{"formula": "AuAgCu2", "sg": "Pmmm", "case": "neutral Ag(Cu), 32-atom cell, from the pure elements", "xc": "DFT-LDA", "remark": "doubtful: it includes the strain energy of another functional's geometry", "defect formation energy [eV]": -0.19}
{"formula": "Ca2Au4Ga3Sn", "sg": "P-4m2", "case": "neutral Au vacancy (site 2 of 3), 30-atom cell, from the pure elements", "xc": "DFT-LDA", "remark": "doubtful: it includes the strain energy of another functional's geometry", "defect formation energy [eV]": 1.35}
{"formula": "SrLaRu2Si2", "sg": "P4mm", "case": "neutral V(Si) (site 2 of 2), 24-atom cell, from the pure elements", "xc": "HSE06 hybrid DFT", "remark": "doubtful: it includes the strain energy of another functional's geometry", "defect formation energy [eV]": 3.71}
{"formula": "CrAu3", "sg": "I4/mmm", "case": "neutral N(i), 32-atom cell, Au-rich", "xc": "GGA-PBEsol", "remark": "doubtful", "defect formation energy [eV]": 1.96}
{"formula": "FePt3Ni12", "sg": "I4/mmm", "case": "neutral Ni(Pt) (site 1 of 2), 32-atom cell, from the pure elements", "xc": "GGA-PBEsol", "defect formation energy [eV]": 0.35}
{"formula": "Ta4AlGe", "sg": "I422", "case": "neutral Ta vacancy, 24-atom cell, from the pure elements", "xc": "PET-MAD-S 1.6 (machine-learned potential)", "defect formation energy [eV]": 2.86}
{"formula": "PtGeTe", "sg": "P213", "case": "neutral V(Te), 24-atom cell, from the pure elements", "xc": "MACE-MPA-0+D3(BJ) (machine-learned potential)", "defect formation energy [eV]": 2.65}
{"formula": "Sc3Ni8Sn", "sg": "Cm", "case": "neutral V(Ni) (site 1 of 4), 36-atom cell, from the pure elements", "xc": "DFT-LDA", "remark": "doubtful: it includes the strain energy of another functional's geometry", "defect formation energy [eV]": 1.65}